Calculated properties

hexagonal CaTlGa (space group P-6m2) by r2SCAN => magnetic moment 0.00 μB/atom
BaB2C5 (space group Pm) by r2SCAN => density 3.39 g/cm³, energy above competing phases 16 meV/atom, cohesive energy 6.82 eV/atom, states at Fermi level 0.02 per eV per atom